Computed values

Calculations on SrMn(SeO4)2 (R-3) with HSE yield a calculated direct gap E$_g$^dir of 4.13 eV.

Calculations on Y$_3$AsSe$_6$ (Cmc2$_1$, orthorhombic) with HSE yield a calculated direct gap E$_g$^dir of 1.69 eV and a calculated fundamental gap including spin–orbit effects of 1.60 eV.

Calculations on SrMn3(P2O7)2 (P21/c) with HSE yield a calculated direct gap E$_g$^dir of 5.38 eV.

With GW (G0W0 from r²SCAN), we obtain for Ag$_3$ScP$_2$O$_8$ (C2/m, monoclinic) a calculated direct gap E$_g$^dir of 3.99 eV, a quasiparticle residue at the top of the valence band of 0.77, a quasiparticle weight at the conduction band minimum of 0.82, a calculated fundamental gap including spin–orbit effects of 3.84 eV and a calculated smallest same-k valence-to-conduction gap with SOC of 3.95 eV.

Calculations on Nd4B4O11F2 (C2/c) with r²SCAN (remark: 4f levels left out) yield a calculated direct gap E$_g$^dir of 5.84 eV.

Calculations on Rb3Se2S (P-62m) with HSE yield a calculated direct gap E$_g$^dir of 2.19 eV, a calculated fundamental gap including spin–orbit effects of 1.77 eV and a calculated smallest same-k valence-to-conduction gap with SOC of 2.09 eV.

Calculations on CoLiN (Pnma, orthorhombic) with HSE yield a calculated direct gap E$_g$^dir of 1.23 eV.

With HSE, we obtain for KCsBr$_2$F$_2$ (I4mm, tetragonal) a calculated direct gap E$_g$^dir of 3.61 eV and a calculated fundamental gap including spin–orbit effects of 3.44 eV.

With HSE, we obtain for Zn$_2$GdLaAs$_2$O$_2$ (P4mm, tetragonal) a calculated direct gap E$_g$^dir of 1.53 eV.

With HSE, we obtain for NbTa$_2$O$_7$F (Cmmm, orthorhombic) a calculated direct gap E$_g$^dir of 3.86 eV, a calculated fundamental gap including spin–orbit effects of 3.21 eV and a calculated smallest same-k valence-to-conduction gap with SOC of 3.85 eV.

With HSE, we obtain for GdAgCs$_2$Cl$_6$ (Fm$\bar{3}$m, cubic) a calculated direct gap E$_g$^dir of 5.39 eV.

Calculations on TaCdO$_3$F (P2$_1$/m, monoclinic) with HSE yield a calculated direct gap E$_g$^dir of 5.55 eV, a calculated fundamental gap including spin–orbit effects of 5.46 eV and a calculated smallest same-k valence-to-conduction gap with SOC of 5.54 eV.

With HSE, we obtain for CoSrF$_4$ (I4$_1$/a, tetragonal) a calculated direct gap E$_g$^dir of 5.66 eV.

With HSE, we obtain for TiCuNaS$_3$ (Pnma, orthorhombic) a calculated direct gap E$_g$^dir of 0.96 eV, a calculated fundamental gap including spin–orbit effects of 0.95 eV and a calculated smallest same-k valence-to-conduction gap with SOC of 0.95 eV.

Calculations on NpCs$_2$I$_4$Cl$_2$ (C2/m, monoclinic) with HSE yield a calculated direct gap E$_g$^dir of 2.45 eV.

With HSE, we obtain for UTlK$_2$Cl$_6$ (C2/m, monoclinic) a calculated direct gap E$_g$^dir of 2.93 eV.

Calculations on LuRb$_3$Si$_2$O$_7$ (P6$_3$/mmc, hexagonal) with HSE yield a calculated direct gap E$_g$^dir of 5.38 eV and a calculated fundamental gap including spin–orbit effects of 5.38 eV.

With HSE, we obtain for TiBeNaTe$_3$ (P2$_1$/m, monoclinic) a calculated direct gap E$_g$^dir of 0.59 eV.

With HSE, we obtain for AlCoFrF$_6$ (Imma, orthorhombic) a calculated direct gap E$_g$^dir of 5.18 eV and a calculated fundamental gap including spin–orbit effects of 5.17 eV.

Calculations on Na3Ce3ThS8 (R-3m) with HSE yield a calculated direct gap E$_g$^dir of 3.02 eV.

Calculations on RaLi$_2$SiS$_4$ (I$\bar{4}$2m, tetragonal) with HSE yield a calculated direct gap E$_g$^dir of 3.83 eV, a calculated fundamental gap including spin–orbit effects of 3.83 eV and a calculated smallest same-k valence-to-conduction gap with SOC of 3.83 eV.

With HSE, we obtain for GdLa$_3$O$_4$Br$_4$ (P4mm, tetragonal) a calculated direct gap E$_g$^dir of 5.36 eV.

Calculations on AlLaF$_6$ (R$\bar{3}$m, rhombohedral) with r²SCAN yield a calculated direct gap E$_g$^dir of 5.87 eV.

Calculations on Ca5Sb3Br (P63/mcm) with r²SCAN+rVV10 yield a calculated direct gap E$_g$^dir of 0.17 eV and a calculated fundamental gap including spin–orbit effects of 0.14 eV.